Simulation summary

P-4m2 AlInAs2(100) [zincblende (110)] on P63/m Ba4Ta2O9(10-10) / r2SCAN+rVV10 with HSE06 band edges / valence band step from Ba4Ta2O9 to AlInAs2 1.83 eV / conduction band step from Ba4Ta2O9 to AlInAs2 -2.37 eV
Fd-3m C (100) on P63/mmc MoTe2 (0001) / r2SCAN+rVV10 / shortest nearest-neighbor distance across the interface 2.35 Å
a-B0.6Be0.4O1.3/4H-SiC interface / r2SCAN with hybrid band edges (remark: a learned potential made the glass; this method failed a lab check: barrier for electrons) / electron tunneling barrier 2.271 eV
Pnma MoO3 (100) on Cmce Ta3I7 (001) / r2SCAN+rVV10 / work of separation (WoS) 0.15 J/m^2 / shortest nearest-neighbor distance across the interface 3.30 Å / dipole-induced potential shift at the interface 1.45 eV
Zr(0001) on YF3(111) (β-YF3 structure) / r2SCAN+rVV10 with HSE06 band edges / electron barrier height 2.92 eV
amorphous Al0.9Nd0.1O1.09N0.27 on SiGe / dielectric-dependent PBE0 (remark: a learned potential made the glass; this method failed its lab check; 4f levels left out) / calculated dielectric film band gap (Eg) 5.747 eV
a-Si0.7In0.3O1.85/monolayer MoS2 interface / r²SCAN (remark: a learned potential made the glass; this method failed its lab check) / insulator mass density ρ 3.319 g/cc / ε∞ of the gate dielectric 2.547
I4/mmm NbPd3 (101) on P2/c NiWO4 (120) / r2SCAN+rVV10 / shortest nearest-neighbor distance across the interface 1.88 Å / dipole-induced potential shift at the interface -1.52 eV
interface between MgCu2 and ZnO (000-1) / r²SCAN / interfacial energy per unit area (γ_int) -1.96 J/m^2
P63/mmc Ru (10-11) on Cm ScAl3N4 (010) [wurtzite (11-20)] / r2SCAN+rVV10 (remark: this method failed a lab check: work of separation) / work of separation (WoS) 2.60 J/m^2
Cr (110)/B-terminated ScB2 (0001) / r2SCAN+rVV10 / interfacial cleavage energy 5.91 J/m^2 / work of adhesion (limited to the metal's work of cohesion) 5.91 J/m^2 / angle of contact 28 ° / equilibrium interface separation deq 1.67 Å
Fm-3m Cu (111) on P-31m BaSb2O6 (11-20) / r2SCAN+rVV10 / shortest nearest-neighbor distance across the interface 1.87 Å / dipole-induced potential shift at the interface -0.21 eV
Te substituting for Si at the PtSi(110)/Si(111) interface, sheet concentration of 1.3×10¹⁴ atoms/cm² / r²SCAN (remark: an idealized interface; this method failed its lab check) / relative energy when substituting for Si in the bulk-like region of Si (main interface site = 0) 2.06 eV / energy at the substitutional site in the sixth Si atomic layer relative to the main interface site 1.97 eV / energy at the substitutional site in the third Si atomic layer relative to the main interface site 1.70 eV / site energy w.r.t. the main interface site (substitutional, 1st Si atomic layer) 0.81 eV / E(Si site, 1st atomic layer of PtSi) − E(main interface site) 0.00 eV / energy difference ΔE (Si site in the bulk-like region of PtSi minus main interfacial site) 2.40 eV
I4/mmm Dy2O2Te (103) on Pnma LaLuO3 (100) / r2SCAN+rVV10 / work of separation (WoS) 1.32 J/m^2 / shortest nearest-neighbor distance across the interface 2.17 Å / dipole-induced potential shift at the interface 0.59 eV
Sn (100)/Ta2B (101) / r2SCAN+rVV10 / interfacial cleavage energy 3.02 J/m^2 / work of adhesion (limited to the metal's work of cohesion) 1.19 J/m^2 / angle of contact 0 ° / equilibrium interface separation deq 1.94 Å
Fm-3m ZrO2 (111)/R3m Sb2TeSe2 (0001) heterojunction / r2SCAN+rVV10 with HSE06 band edges / valence band step from Sb2TeSe2 to ZrO2 -2.93 eV / conduction band step from Sb2TeSe2 to ZrO2 1.56 eV
interface between Zr3Co and 4H-SiC (000-1) / r²SCAN / interfacial energy per unit area (γ_int) 0.54 J/m^2
Pm-3m CoAl(111) on Immm CsO(011) / r2SCAN+rVV10 / shortest nearest-neighbor distance across the interface 3.25 Å / dipole-induced potential shift at the interface 2.77 eV
film of Pnma PtSi (011) on P-3m1 La2O3 (01-11) / r2SCAN+rVV10 with HSE06 band edges (remark: this method failed a lab check: a barrier's change between two metals on one substrate) / electron barrier height 2.00 eV / hole barrier height 3.27 eV
Ccce AuSn4 (001) on P42/mnm TiO2 (110) / r2SCAN+rVV10 / shortest nearest-neighbor distance across the interface 2.18 Å / dipole-induced potential shift at the interface -0.84 eV
Fm-3m YB12(100) on I4/mmm Sr2ZnN2(001) / r2SCAN+rVV10 with HSE06 band edges (remark: this method failed a lab check: a barrier's change between two metals on one substrate) / electron barrier height 0.52 eV / hole barrier height 1.10 eV
P63/mmc Ta2AlC (0001) on Fd-3m MgIn2S4 (100) / r2SCAN+rVV10 / shortest nearest-neighbor distance across the interface 2.41 Å
R3m GeTe (11-20)/Pnma BaBr2 (100) heterojunction / r2SCAN+rVV10 with HSE06 band edges / valence band step from BaBr2 to GeTe 3.19 eV / conduction band step from BaBr2 to GeTe -1.30 eV
F-43m AlSb (110)/I41/a HfGeO4 (112) heterojunction / r2SCAN+rVV10 with HSE06 band edges / valence band step from HfGeO4 to AlSb 3.29 eV / conduction band step from HfGeO4 to AlSb -1.40 eV